{"formula": "WCuAl(0001) surface", "sg": "P3_112", "case": "6.4 Å thick film", "xc": "GGA-PBEsol", "density of states within about 0.2 eV of the Fermi energy [states/eV per atom]": 0.698}
{"formula": "Pd7Sn4Pb4", "sg": "Pm", "xc": "PET-MAD-S 1.6 (machine-learned potential)", "volume [Å3/atom]": 21.3}
{"formula": "SrCa2Cu9", "sg": "C2/m", "xc": "PET-MAD-S 1.6 (machine-learned potential)", "lowest zone-center optical phonon frequency (negative if imaginary) [cm-1]": 77.66}
{"formula": "SrRhAuGa2", "sg": "P4/nmm", "xc": "r²SCAN", "a [angstrom]": 4.392, "c-axis lattice parameter [angstrom]": 10.44}